First-principles data

- tetragonal Zr2MnFeIr2Al2 (#115): PET-OMat-S (machine-learned potential) enthalpy of formation -0.62 eV atom⁻¹